First-principles data

When ScFeGe [I4/mmm] (spins ferromagnetic) is calculated with AM05 (remark: doubtful: it includes the strain energy of another functional's geometry), the formation enthalpy is -0.63 eV per atom.

When cubic barium metaplumbate is calculated with DFT-r2SCAN, the formation enthalpy is -1.93 eV per atom.